Computed values

According to transition-state theory on RPBE with PBEsol's prefactor, a single tungsten adatom on titanium (0001) subjected to 1.5% in-plane biaxial compression (remark: not checked against measurements; functionals disagree on its spin; only a scale, as the barrier is under 3 kT) has a hopping rate per path in the easiest direction at 400 °C of 1.4e+11 s⁻¹.
At the transition-state theory on PBEsol level, one Al adatom on Al(111) with substitutional Cr at x = 0.25 in the first atomic layer (remark: not checked against measurements; the added element's arrangement is assumed) shows a hopping rate per path in the easiest direction at 25 °C of 1.2e+07 s⁻¹, a hopping rate per path in the easiest direction at 100 °C of 1.2e+08 s⁻¹, a hopping rate per path in the easiest direction at 250 °C of 1.5e+09 s⁻¹ and a hopping rate per path in the easiest direction at 400 °C of 6.3e+09 s⁻¹.
According to transition-state theory on r2SCAN+rVV10, a single P adatom on the W(100) surface (remark: this method missed its lab check on barriers; the slab's magnetism may be an artefact) has a hopping rate per path in the easiest direction at 25 °C of 4.7e-20 s⁻¹, a hopping rate per path in the easiest direction at 100 °C of 1.4e-13 s⁻¹, a hopping rate per path in the easiest direction at 250 °C of 3.6e-06 s⁻¹ and a hopping rate per path in the easiest direction at 400 °C of 0.045 s⁻¹.
According to transition-state theory on rev-vdW-DF2 with r2SCAN+rVV10's prefactor, a single Cu adatom on monolayer h-BN under 1.5% of biaxial tension (remark: the same calculation in r2SCAN+rVV10 missed its lab check on barriers; only a scale, as the barrier is under 3 kT) has a hopping rate per path in the easiest direction at 100 °C of 1e+11 s⁻¹, a hopping rate per path in the easiest direction at 250 °C of 2.3e+11 s⁻¹ and a hopping rate per path in the easiest direction at 400 °C of 3.7e+11 s⁻¹.
At the transition-state theory on rev-vdW-DF2 with r2SCAN+rVV10's prefactor level, Pt/1T-HfS<sub>2</sub> monolayer (single adatom) (remark: the same calculation in r2SCAN+rVV10 missed its lab check on barriers) shows a hopping rate per path in the easiest direction at 25 °C of 1000 s⁻¹, a hopping rate per path in the easiest direction at 100 °C of 78000 s⁻¹, a hopping rate per path in the easiest direction at 250 °C of 1e+07 s⁻¹ and a hopping rate per path in the easiest direction at 400 °C of 1.6e+08 s⁻¹.
At the transition-state theory on rev-vdW-DF2 with r2SCAN+rVV10's prefactor level, an isolated Cl adatom on the bare TiC(100) surface (remark: the same calculation in r2SCAN+rVV10 missed its lab check on barriers) shows a hopping rate per path in the easiest direction at 25 °C of 1.6e+09 s⁻¹, a hopping rate per path in the easiest direction at 100 °C of 6.8e+09 s⁻¹, a hopping rate per path in the easiest direction at 250 °C of 3.5e+10 s⁻¹ and a hopping rate per path in the easiest direction at 400 °C of 8.6e+10 s⁻¹.
According to transition-state theory on PBEsol with r2SCAN+rVV10's prefactor, a single Sn adatom on Ru(0001) (remark: the same calculation in r2SCAN+rVV10 missed its lab check on barriers) has a hopping rate per path in the easiest direction at 25 °C of 3.1e+10 s⁻¹ and a hopping rate per path in the easiest direction at 100 °C of 6.7e+10 s⁻¹.
At the transition-state theory on r2SCAN+rVV10 with PBEsol's prefactor level, a single Sn adatom on the Pd(111) surface (remark: this method missed its lab check on barriers; the slab's magnetism may be an artefact; only a scale, as the barrier is under 3 kT) shows a hopping rate per path in the easiest direction at 400 °C of 1.6e+11 s⁻¹.
According to transition-state theory on r2SCAN+rVV10, a single W adatom on the Cu(100) surface whose outermost layer is one-quarter Ag (remark: not checked against measurements; the search for paths was incomplete; the adatom is metastable, as it's lower once it enters or rearranges the surface; the added element's arrangement is assumed) has a hopping rate per path in the easiest direction at 25 °C of 96 s⁻¹, a hopping rate per path in the easiest direction at 100 °C of 13000 s⁻¹, a hopping rate per path in the easiest direction at 250 °C of 3.3e+06 s⁻¹ and a hopping rate per path in the easiest direction at 400 °C of 7.2e+07 s⁻¹.
At the transition-state theory on PBEsol with r2SCAN+rVV10's prefactor level, a single C adatom on Ir(100) (remark: the same calculation in r2SCAN+rVV10 missed its lab check on barriers) shows a hopping rate per path in the easiest direction at 25 °C of 7.5e-08 s⁻¹, a hopping rate per path in the easiest direction at 100 °C of 0.00078 s⁻¹, a hopping rate per path in the easiest direction at 250 °C of 29 s⁻¹ and a hopping rate per path in the easiest direction at 400 °C of 9900 s⁻¹.